| Crystal | Symmetry | Case | Theory | Remark | Result | experimental value |
|---|---|---|---|---|---|---|
| H2 S1 Se1 Sr1 | P3m1, #156 | - | rev-vdW-DF2 | - | ω_max(Γ) of the simulation cell 2559 1/cm; mixing energy relative to SrH₂S₂ and SrH₂Se₂ in the P3̄m1 structure 1.353 meV atom⁻¹ | - |
| Al1 Ga1 In2 P4 | Pm, #6 | -3% [010] uniaxial strain, lateral dimensions fixed | DFT (r2SCAN) | without LO-TO splitting | highest optical phonon frequency at Γ 434 1/cm | - |
| Ag | Fm3̄m, #225 | -0.75% (110) biaxial strain | r2SCAN+D4 | - | density of states within about 0.2 eV of the Fermi energy 0.253 states/eV per atom; ⟨v_F⟩ 14.83 10⁵ m/s; unscreened plasma energy averaged over polarisation directions 9.407 eV; product of resistivity and electron mean free path, averaged over directions 8.424 10⁻¹⁶ Ω m²; E_strain 0.965 meV atom⁻¹; average in-plane stress (tensile positive) -1.312 GPa | unstrained Ag (Fm-3m): plasma energy = 9.01 eV |
| Ti6W3Ni2Pd | Immm | - | r2SCAN+rVV10 | - | density of states within about 0.4 eV of the Fermi energy 0.582 states/eV per atom; mixing energy relative to Ti₂WNi and Ti₂WPd in the Fm3̄m structure 1.966 meV atom⁻¹ | - |
| lithium niobite (LiNbO₂) | - | +2% (101̄0) biaxial strain | DFT (r2SCAN) | - | E_strain 8.273 meV atom⁻¹; average in-plane stress (tensile positive) 6.674 GPa | - |
| Co4 Fe1 Rh1 | Amm2, #38 | - | DFT (PBEsol) | - | density of states within about 0.2 eV of the Fermi energy 1.304 states/eV per atom; near-E_F spin polarization -16.91 %; Hill shear modulus 94.47 GPa; polycrystalline Young's modulus (Hill) 246.7 GPa; largest local spin magnetic moment μ_spin 2.578 Bohr magnetons; Poisson's ratio ν_H in the Hill approximation 0.305 | - |
| In1 O4 W1 | Cmmm, #65 | +1% (001) biaxial strain | hybrid DFT (HSE06) | - | calculated band gap E_g 0.00 eV | - |
| C1 N5 Nb5 V1 | P3m1, #156 | - | PET-OMat-S (machine-learned potential) | without LO-TO splitting | highest optical phonon frequency at Γ 680 1/cm | - |
| CsHF | C2/m | +1.5% uniaxial strain along [100] | DFT (PBEsol) | - | static dielectric constant ε_0 7.0 | - |
| P2 Pd1 | C2/c, #15 | under uniaxial strain of -0.8% in the [001] direction | hybrid DFT (HSE06) | - | calculated direct gap E_g,dir 1.529 eV; E_strain 1.076 meV atom⁻¹; uniaxial normal stress (compression negative) -2.523 GPa | - |
| Ag2 Se3 Si1 | P2₁/c, #14 | under uniaxial strain of -1.2% in the [010] direction | PET-OMat-S (machine-learned potential) | - | minimum optical phonon frequency ω_min at the Γ point (imaginary modes negative) 20.17 1/cm | - |
| Al1 As2 In2 Sb1 | I4̄m2, #119 | - | DFT (PBEsol) | without LO-TO splitting | highest optical phonon frequency at Γ 323 1/cm | - |